First-principles data

When CH$_{3}$CH$_{2}$C adsorbed on Si-terminated t-MoSi$_{2}$(112) is calculated with rev-vdW-DF2, the shortest bond from adsorbate C to surface Si is 1.83 Å, the shortest bond from adsorbate C to surface Mo is 2.32 Å, the longest C-C bond length within the adsorbate is 1.53 Å and the longest C-H bond length within the adsorbate is 1.11 Å.

We ran r2SCAN+rVV10 on oxygen-deficient Al-doped rutile TiO$_{2}$ (2 Ti-site Al and 1 O vacancy in 8 f.u.) (lowest arrangement found, (110) film clamped to the lattice of RuO2, space group Cm) (remark: not checked against measurements) and found that its mean bond length of Al is 1.886 Å, its shortest bond of Al is 1.804 Å, its effective coordination number of Al is 5.4, its largest displacement of Al from its ideal site is 0.32 Å, its mean bond length of Ti is 1.931 Å and its shortest bond of Ti is 1.776 Å.

We ran r2SCAN-D4//ωB97X-D3(BJ) on the gas-phase dissociative electron attachment e⁻ + n-C3F7OCF=CF2 → n-C3F7⁻ + CF2CFO (parent molecule: perfluoro(propyl vinyl ether)) (remark: not checked against measurements) and found that its thermochemical threshold energy at 0 K is 0.00 eV.

We ran PBE0-D3(BJ)//ωB97X-D3(BJ) on the gas-phase dissociation HNsBu2 → CH3CH2CH(CH3)NHC(CH3)CH2CH3 + H (parent molecule: di-sec-butylamine) (remark: not checked against measurements) and found that its bond dissociation energy at 0 K is 3.61 eV.

We ran ωB97M-V//ωB97X-D3(BJ) on the gas-phase dissociation ZnEtI⁻ → ZnEt⁻ + I (remark: not checked against measurements) and found that its dissociation energy at 0 K is 3.03 eV.

We ran transition-state theory on rev-vdW-DF2//r2SCAN+rVV10 on HfCl4 adsorbed on a full inhibitor layer of acetylacetone (enol) (bound by Hacac + OH* → C5H7O2* + H2O; 2.0 per nm²), less one molecule per cell, on amorphous TiO$_{2}$ surface bearing 4.1 OH groups per nm² (1.46 nm² cell) (remark: not checked against measurements; a better pose may have been missed; one patch of a glass that a learned potential made; with estimated vibrations) and found that its Arrhenius activation energy of molecular desorption (250 °C) is 1.35 eV, its log10 of the rate constant of molecular desorption in s⁻¹ (150 °C) is 1.9, its log10 of the rate constant of molecular desorption in s⁻¹ (250 °C) is 5.0 and its log10 of the rate constant of molecular desorption in s⁻¹ (350 °C) is 7.1.

We ran LDA on polar orthorhombic (Pca21) HfO$_{2}$ with 12.5% Ce on the cation sites, the dopants filling adjacent cation planes in turn, normal to the a axis (stress-free, Hf28Ce4O64 cell, uniform polarization reversal with the polar and spacer layers swapping roles) (remark: not checked against measurements; the band's highest image may be no saddle; another path to the same state is lower) and found that its switching barrier is 130.9 meV per formula unit.

We ran r2SCAN+rVV10 on the reaction C4H9O2* + H2O → C4H10O2 + OH* at a full inhibitor layer of butanal (bound by butanal + H* → C4H9O*; 3.0 per nm²) on monoclinic ZrO$_{2}$($\bar{1}$11), hydroxylated (4.5 bridging OH per nm²) (1.33 nm² cell) (remark: this method missed its lab check on layers' densities and losses) and found that its reaction energy (from the separated reactants to the adsorbed products) is -0.16 eV, its reaction energy (from the separated reactants to the separated products) is 1.40 eV, its reaction energy (from the separated reactants to the separated products, with the surface annealed) is 1.16 eV and its desorption energy of the gaseous product is 1.56 eV.

When a Ga atom (bonded to 4 O; to 5 O without the defect; 2.28 Å from the defect) at an O vacancy holding one H (charge +1; as H on metal; the missing O was bonded to 1 In, 2 Ga and 1 Zn; nearest metals Ga at 1.8 Å, Zn at 2.0 Å, Ga at 2.3 Å, In at 2.6 Å and In at 3.3 Å) in amorphous In-Ga-Zn oxide (In:Ga:Zn = 2:1:3) is calculated with HSE06 on r2SCAN geometries (remark: such values missed their lab check; a learned potential made the glass), the quadrupole coupling C_Q of ⁷¹Ga is -28.5 MHz.

We ran rev-vdW-DF2 on the reaction Ti(cyclo[CCHCHCHCHCH])(C6H6)* → Ti(C6H6)* + cyclo[CCHCHCHCHCH]* on Al-terminated γ-TiAl(110) (remark: this method missed its lab check; the program warned about an electronic state) and found that its activation barrier from the adsorbed reactant is 0.16 eV.

When a complex of O at the N position and antisite Si on the N sublattice in beta-silicon nitride (in its lowest form at each charge) is calculated with HSE06 (remark: the supercell may bias an open shell's anisotropy; it may have changed its form; a charge isn't stable at this strain; not checked against measurements), the transition level above the valence band top at +2% biaxial strain in the (001) plane (0/-1) is 4.254 eV.

We ran ωB97M-V without VV10//ωB97X-D3(BJ) on gaseous InMe(NMe3) (name: methyl(trimethylamine)indium) (remark: not checked against measurements) and found that its mean static electronic polarizability is 17.7 Å³.

We ran binary-encounter-Bethe (BEB) theory on Hartree-Fock orbitals with an ωB97M-V threshold on gaseous BMe2(OtBu) (name: (tert-butoxy)dimethylborane) (remark: not checked against measurements) and found that its total electron-impact ionization cross section at 70 eV is 19.1 Å², its total electron-impact ionization cross section at 100 eV is 18.8 Å², its total electron-impact ionization cross section at 200 eV is 15.1 Å², its total electron-impact ionization cross section at 500 eV is 8.93 Å² and its total electron-impact ionization cross section at 1000 eV is 5.43 Å².

We ran r2SCAN ΔSCF on Ti on Ge's site in diamond-cubic Ge (Fd-3m) (at the measured lattice, charge 0, atom: Ge with 3 Ge at 2.45 Å and 1 Ti at 2.52 Å, 2.5 Å from the defect) (remark: such values missed their lab check; one k-point can split like atoms by about 0.3 eV) and found that its core-level Ge 2p binding-energy shift (relative to the perfect crystal) is -0.49 eV, its initial-state part of the Ge 2p shift (relative to the perfect crystal) is -0.44 eV and its final-state (screening) part of the Ge 2p shift (relative to the perfect crystal) is -0.05 eV.

We ran DD-PBE0 on HSE06 geometries on a vacancy of O next to a vacancy of O in MgO (Fm-3m) (charge +1, spin 1/2, about D2h symmetry, nucleus: Mg with 5 O at 2.05 to 2.10 Å, 3.09 Å from the atom with the most spin, mean of 4 alike) and found that its quadrupole coupling eQVzz/h of ²⁵Mg is 4.60 MHz and its net spin on the atom (in its Voronoi cell) is 0.075 electrons.

We ran rev-vdW-DF2 on the reaction Co(acac)* → Co(CH3C(O)CHC(CH2)O)* + H* on Co(0001) (acac: acetylacetonate) (remark: this method missed its lab check) and found that its activation barrier from the adsorbed reactant is 0.44 eV.